First-principles data

crystal  space group  theory  remark  energy relative to the composition-weighted average of CuNiO2 and AgNiO2 in their C2/m forms [meV per atom]
copper silver nickel oxide (Cu2AgNi3O6)  C2/m  DFT-PBEsol  doubtful: the cell and its end members may not have kept one structure  46.23